Calculated properties

r2SCAN+rVV10 run on amorphous SiO₂ with an OH coverage of 4.1 nm⁻², etch step (*O)3Si(OH) + H2O(g) + H2O(g) → (*O)2Si(OH)2 + *OH + H2O(g) (H2O breaking the Si-O back bond, with a second H2O as the proton's relay), Si site with initial Si–O bond lengths of 1.59, 1.61, 1.64 and 1.65 Å, cell area 1.45 nm² (remark: one patch of a glass that a learned potential made; one site of one small amorphous model; the surface is metastable, as it has a lower form) finished: ω_imag at the TS, lower bound on its absolute value = 406 cm-1